First-principles data

Within DFT (r2SCAN), Y4CuPSe2 (P2/m) is found to have a wavelength (dip in reflectance) of 580 nm and a reflectance (dip in reflectance) of 22 %.
Ca2RhSn8 (P4/mmm) was studied in DFT (r2SCAN), where its formation energy equals -0.34 eV per atom.
Within r2SCAN+rVV10, CsHgSbTe3 (Cmc21) is found to have an electron effective mass of 0.14 electron masses.
Within DFT (r2SCAN), CsCaAsO4 (P21/m) is found to have a field gradient Vzz (Cs) of -8.40 ×10²¹ V/m², a field gradient's asymmetry (Cs) of 0.83, a quadrupole coupling size (Cs) of 0.697 MHz, a highest NQR line (Cs) of 0.138 MHz, a field gradient Vzz (Ca) of -1.64 ×10²¹ V/m² and a field gradient's asymmetry (Ca) of 0.64.
WRuB4 (P-6m2) was studied in DFT (r2SCAN), where its permittivity at 633 nm (ε1) equals 7.2 and its permittivity at 633 nm (ε2) equals 13.
Within DFT (r2SCAN), LaMo2B6 (Immm) is found to have a bulk modulus of 236 GPa.
Ba4LaPd3O12 (C2/m) was studied in DFT (r2SCAN), where its shear modulus equals 35.9 GPa, its Young's modulus equals 96.5 GPa, its Poisson ratio equals 0.34, its density equals 6.47 g/cm³, its hydrostatic bulk modulus equals 101 GPa and its universal anisotropy index equals 0.59.
Cs2Pu2O7 (C2/m) was studied in hybrid DFT (HSE06), where its theoretical band gap equals 2.33 eV.
Li2BeGeSe4 (I-4) was studied in r2SCAN shifted to the HSE06 gap, where its onset of direct absorption at 1 per μm equals 3.28 eV, its theoretical onset above band gap equals 0.42 eV, its onset of direct absorption at 10 per μm equals 3.42 eV, its direct absorption at 589 nm equals 0.00 per μm and its efficiency of an ideal solar cell 0.5 μm thick by direct absorption equals 2.0 %.
Within DFT (r2SCAN), Sr3Zn2Al9 (Immm) is found to have a permittivity at 633 nm (ε1) of -4.9 and a permittivity at 633 nm (ε2) of 29.
La3Rh7Ir2 (R-3m) was studied in DFT (r2SCAN), where its mean Bader basin volume (La) equals 19.7 Å³, its mean Bader basin volume (Rh) equals 17.7 Å³ and its mean Bader basin volume (Ir) equals 17.7 Å³.
Within DFT (r2SCAN), KCuZrS3 (Cmcm) is found to have an electron density of states mass of 3.0 m_e, an effective density of conduction states at 300 K of 1.3e+20 per cm³, a distance to the next conduction band of 0.00 eV, a hole mass of 0.69 m_e, a hole density of states mass of 1.3 m_e and an effective density of valence states at 300 K of 3.9e+19 per cm³.
Fr2KYI6 (Fm-3m) was studied in hybrid DFT (HSE06), where its theoretical least direct gap equals 4.31 eV, its theoretical band gap with spin-orbit coupling equals 4.08 eV and its theoretical least direct gap with spin-orbit coupling equals 4.08 eV.
Rb3CdSn4 (Pmmn) was studied in DFT (r2SCAN), where its volume equals 40.7 Å³ per atom.
Within r2SCAN+rVV10, BaCaPI (R3m) is found to have a theoretical least direct gap of 1.78 eV and a theoretical band gap with spin-orbit coupling of 1.66 eV.
Within DFT (r2SCAN), Sc2Hf5Zr5 (C2/m) is found to have an interband ε2 (3 eV) of 13 and an interband ε2 (5 eV) of 7.3.
RbKAl2Cl8 (R-3) was studied in DFT (r2SCAN), where its r2SCAN gap without the coupling equals 6.26 eV.
Within DFT (r2SCAN), ScMgPtGa (F-43m) is found to have a states at Fermi level with spin-orbit coupling of 0.45 per eV per atom.
C9H14ClN3O3 (P21) was studied in r2SCAN+rVV10, where its mean Bader basin volume (C) equals 7.5 Å³, its mean Bader basin volume (H) equals 5.2 Å³, its mean Bader basin volume (O) equals 15.3 Å³, its mean Bader basin volume (N) equals 12.8 Å³ and its mean Bader basin volume (Cl) equals 35.0 Å³.
Within DFT (r2SCAN), YSc2MgAu4 (R-3m) is found to have a shear modulus of 36.7 GPa, a Young's modulus of 97.6 GPa, a Poisson ratio of 0.33, a density of 10.3 g/cm³, a hydrostatic bulk modulus of 93.5 GPa and a universal anisotropy index of 0.48.
(H3O)Na3(UO2)2(SeO3)4·H2O (P-1) was studied in r2SCAN+rVV10 shifted to the HSE06 gap, where its refractive index at 589 nm (at 35° from b) equals 1.80, its refractive index at 589 nm (at 40° from a) equals 1.85 and its refractive index at 589 nm (at 22° from c) equals 1.86.
Within r2SCAN+rVV10, Ba6Rh2As (C2/m) is found to have a states at the Fermi level per eV per atom of its element (Ba 5d) of 0.46, a states at the Fermi level per eV per atom of its element (Rh 4d) of 0.19, a states at the Fermi level per eV per atom of its element (As 4s) of 0.005 and a states at the Fermi level per eV per atom of its element (As 4p) of 0.18.
Ag8Zn4Bi (I4/mmm) was studied in DFT (r2SCAN), where its colour CIELAB (L*) equals 85, its colour CIELAB (a*) equals 1, its colour CIELAB (b*) equals -2 and its colour CIELAB (C*) equals 2.
NaTlF4 (P3121) was studied in DFT (r2SCAN), where its hole mass (in the ab plane) equals 12 m_e and its hole mass (along c) equals 6.1 m_e.
Within r2SCAN shifted to the HSE06 gap, RbLiHgF4 (P21/m) is found to have a refractive index at 589 nm (along b) of 1.55, a refractive index at 589 nm (at 27° from a) of 1.57 and a refractive index at 589 nm (at 38° from c) of 1.58.
Within r2SCAN+rVV10 shifted to the HSE06 gap, GeSe (R-3m) is found to have a theoretical onset above band gap of 0.50 eV, an onset of direct absorption at 10 per μm of 1.26 eV, a direct absorption at 589 nm of 40 per μm and an efficiency of an ideal solar cell 0.5 μm thick by direct absorption of 1.9 %.
Within DFT (r2SCAN), Y6Au2N (P21/c) is found to have a field gradient Vzz (N) of 0.34 ×10²¹ V/m², a field gradient's asymmetry (N) of 0.71, a quadrupole coupling size (N) of 0.166 MHz and a highest NQR line (N) of 0.154 MHz.
NdCoIn5 (P4/mmm) was studied in DFT (r2SCAN), where its bulk modulus equals 69 GPa.
C4H7I2NS2 (Cc) was studied in r2SCAN+rVV10, where its electron effective mass equals 13.00 electron masses.
Within DFT (r2SCAN), K2CdAu4S4 (Ibam) is found to have an electron mass (along a) of 0.32 m_e, an electron mass (along c) of 0.37 m_e and an electron mass (along b) of 1.6 m_e.
AuF (I41/amd) was studied in DFT (r2SCAN), where its formation energy equals -0.61 eV per atom.
Within DFT (r2SCAN), BaPd2As2 (I4/mmm) is found to have a field gradient Vzz (Ba) of -0.66 ×10²¹ V/m², a field gradient's asymmetry (Ba) of 0.00, a quadrupole coupling size (Ba) of 3.78 MHz and a highest NQR line (Ba) of 1.89 MHz.